Calculated properties

We ran r2SCAN+U shifted to the HSE06 gap on monoclinic Ge₂MgNiO₆ (P2₁/c, #14) and found that its n (λ = 589 nm, E nearly ⊥ ab) is 1.81, its real part of the refractive index for E ∥ b at 589 nm is 1.83 and its index of refraction at 589 nm along a principal axis tilted 4° from a is 1.84.
When monoclinic N₂S₂Sr₅ (C2/m, #12) is calculated with r2SCAN+rVV10 shifted to the HSE06 gap, the index of refraction at 589 nm along a principal axis tilted 22° from a is 2.45, the refractive index at 13° from [001] at a wavelength of 589 nm is 2.54 and the real part of the refractive index for E ∥ b at 589 nm is 2.67.
We ran r2SCAN+rVV10 shifted to the HSE06 gap on SrLaAgSe3 (P21/m) and found that its refractive index for 589 nm light polarised parallel to the c-axis is 2.71, its real part of the refractive index for E ∥ b at 589 nm is 2.83 and its index of refraction for 589 nm light polarized perpendicular to the bc-plane is 2.85.
We ran r2SCAN+rVV10 shifted to the HSE06 gap on triclinic C₂₄H₃₆N₂O₆ (P-1, #2) and found that its index of refraction at 589 nm along a principal axis tilted 47° from b is 1.56, its index of refraction at 589 nm along a principal axis tilted 43° from a is 1.81 and its refractive index at 18° from [001] at a wavelength of 589 nm is 2.07.
We ran r2SCAN+rVV10 shifted to the HSE06 gap on orthorhombic C₃H₇NO₄ (Pna2₁, #33) and found that its a-axis refractive index at 589 nm is 1.61, its real part of the refractive index for E ∥ b at 589 nm is 1.59 and its refractive index for 589 nm light polarised parallel to the c-axis is 1.56.
When trigonal Br₆CdCsIr (P312, #149) is calculated with r2SCAN+rVV10 shifted to the HSE06 gap, the ordinary refractive index at 589 nm is 1.96 and the refractive index for 589 nm light polarised parallel to the c-axis is 1.91.
We ran r2SCAN shifted to the HSE06 gap on monoclinic GaO₈Se₂Tl (C2/m, #12) and found that its refractive index at 589 nm nearly normal to the bc plane is 1.82, its real part of the refractive index for E ∥ b at 589 nm is 1.82 and its refractive index at 4° from [001] at a wavelength of 589 nm is 1.87.
We ran r2SCAN shifted to the HSE06 gap on Cs2RbAu3 (P4/mmm) and found that its ordinary refractive index at 589 nm is 3.08 and its refractive index for 589 nm light polarised parallel to the c-axis is 3.17.
We ran r2SCAN+rVV10 shifted to the HSE06 gap on monoclinic Ba₂LaS₆U (P2₁/c, #14) and found that its refractive index at 589 nm nearly normal to the bc plane is 2.44, its refractive index at 4° from [001] at a wavelength of 589 nm is 2.45 and its real part of the refractive index for E ∥ b at 589 nm is 2.46.
When CrO(PO4) (P4/n) is calculated with r2SCAN+U+rVV10 shifted to the HSE06 gap, the ordinary refractive index at 589 nm is 2.12 and the refractive index for 589 nm light polarised parallel to the c-axis is 2.23.
When tetragonal K₃NiO₂ (P4₂/mnm, #136) is calculated with r2SCAN shifted to the HSE06 gap, the ordinary refractive index at 589 nm is 1.80 and the refractive index for 589 nm light polarised parallel to the c-axis is 1.73.
We ran r2SCAN+rVV10 shifted to the HSE06 gap on rhombohedral Cs₄P₂Pt (R-3m, #166) and found that its ordinary refractive index at 589 nm is 2.32 and its refractive index for 589 nm light polarised parallel to the c-axis is 4.24.
When TlAgV2O6 (C2/c) is calculated with r2SCAN shifted to the HSE06 gap, the refractive index at 11° from [001] at a wavelength of 589 nm is 2.10, the real part of the refractive index for E ∥ b at 589 nm is 2.28 and the index of refraction at 589 nm along a principal axis tilted 25° from a is 2.38.
When Rb4US5 (I4) is calculated with r2SCAN+rVV10 shifted to the HSE06 gap, the ordinary refractive index at 589 nm is 2.31 and the refractive index for 589 nm light polarised parallel to the c-axis is 2.14.
When monoclinic Bi₂K₃O₁₂V₃ (C2/c, #15) is calculated with r2SCAN shifted to the HSE06 gap, the index of refraction at 589 nm along a principal axis tilted 48° from a is 2.04, the real part of the refractive index for E ∥ b at 589 nm is 2.08 and the refractive index at 25° from [001] at a wavelength of 589 nm is 2.08.
When monoclinic C₈H₁₈N₂NiO₆ (P2₁, #4) is calculated with r2SCAN+rVV10 shifted to the HSE06 gap, the n(589 nm, E ⊥ ab) is 1.58, the real part of the refractive index for E ∥ b at 589 nm is 1.59 and the a-axis refractive index at 589 nm is 1.61.
We ran r2SCAN shifted to the HSE06 gap on hexagonal F₈K₃Nb (P6₃mc, #186) and found that its ordinary refractive index at 589 nm is 1.51 and its refractive index for 589 nm light polarised parallel to the c-axis is 1.52.
When orthorhombic BeBr₂·H₂O (Cmc2₁, #36) is calculated with r2SCAN+rVV10 shifted to the HSE06 gap, the a-axis refractive index at 589 nm is 1.77, the real part of the refractive index for E ∥ b at 589 nm is 1.67 and the refractive index for 589 nm light polarised parallel to the c-axis is 1.76.
We ran r2SCAN shifted to the HSE06 gap on trigonal CaH₉K₃Mg₂ (P-3m1, #164) and found that its ordinary refractive index at 589 nm is 1.78 and its refractive index for 589 nm light polarised parallel to the c-axis is 1.77.
We ran r2SCAN shifted to the HSE06 gap on orthorhombic Ag₃F₆Pd (Fmmm, #69) and found that its a-axis refractive index at 589 nm is 1.98, its real part of the refractive index for E ∥ b at 589 nm is 3.72 and its refractive index for 589 nm light polarised parallel to the c-axis is 1.89.
We ran r2SCAN+rVV10 shifted to the HSE06 gap on tetragonal I₂K₂ORb₂ (I4/mmm, #139) and found that its ordinary refractive index at 589 nm is 1.74 and its refractive index for 589 nm light polarised parallel to the c-axis is 1.79.
When orthorhombic Rb₂Se₂Te (Imm2, #44) is calculated with r2SCAN+rVV10 shifted to the HSE06 gap, the a-axis refractive index at 589 nm is 3.78, the real part of the refractive index for E ∥ b at 589 nm is 2.02 and the refractive index for 589 nm light polarised parallel to the c-axis is 4.07.
We ran r2SCAN shifted to the HSE06 gap on trigonal K₂LuO₈RbV₂ (P-3m1, #164) and found that its ordinary refractive index at 589 nm is 1.86 and its refractive index for 589 nm light polarised parallel to the c-axis is 1.93.
When orthorhombic rubidium iodate (RbIO₃) (Pmn2₁, #31) is calculated with r2SCAN shifted to the HSE06 gap, the a-axis refractive index at 589 nm is 1.99, the real part of the refractive index for E ∥ b at 589 nm is 1.93 and the refractive index for 589 nm light polarised parallel to the c-axis is 1.86.